Task: estimate the r2SCAN+rVV10 result for the reaction B-O + HF → B-F + H-O of one molecule with one B-O bond in B/P co-doped amorphous silica (3 B and 2 P per 14 Si, Si28B6P4O75 supercell) (one site chosen for a low-lying TS, bond length 1.36 Å, attacked B neighbors: 3 O, leaving O neighbors: 1 B + 1 Si, B–O–Si angle: 139°) (remark: the glass is a bond-switching model; the attacked bond doesn't fully break).
Answer: ZPE correction to the barrier measured from the separated reactants (free gas and empty glass) -0.02 eV and zero-point contribution to the energy of reaction (referenced to the isolated molecule and pristine glass) 0.09 eV

Q: What does r2SCAN+rVV10 give for the reaction Si-O + H2O → Si-OH + H-O of one molecule with one Si-O bond in amorphous SiO2 (at one 1.61 Å bond picked for a low transition state, with the attacked Si bonded to 4 O, and the leaving O to 2 Si at an angle of 132° to the bond) (remark: a learned potential made the glass; a higher saddle may lie on the way)?
A: The ZPE correction to the barrier measured from the separated reactants (free gas and empty glass) is 0.01 eV.